Computed values

* fluorinated (-111)-oriented slab of monoclinic ZrO2 with 18.0 × 10¹⁴ fluorine atoms per cm², ligand transfer F* + Zn(CH3)2 → CH3* + ZnF(CH3), which hands CH3 to a top Zr atom (originally bonded to 5 F and 3 O), in-plane supercell area: 1.33 nm2: r²SCAN+rVV10 (remark: the starting site has a lower form; the surface is metastable, as it has a lower form) length of the new C-Zr bond in the product 2.20 Å